Simulation summary

PrPoCl (P4/nmm) was studied in r2SCAN+rVV10, where its first-neighbor distance r(Pr–Cl) equals 2.99 angstrom and its first-neighbor distance r(Pr–Po) equals 3.38 angstrom.
Within r2SCAN+rVV10, Mg₅HgBr₁₂ (C2/m) is found to have a first-neighbor distance r(Mg–Br) of 2.67 angstrom and a first-neighbor distance r(Hg–Br) of 2.81 angstrom.
Within r2SCAN+rVV10, VTe4 (P4/nbm) is found to have a smallest tellurium–tellurium separation d_min of 2.86 angstrom and a first-neighbor distance r(V–Te) of 2.88 angstrom.
CoAl₆ (Cmcm) was studied in r2SCAN meta-GGA, where its first-neighbor distance r(Co–Al) equals 2.41 angstrom.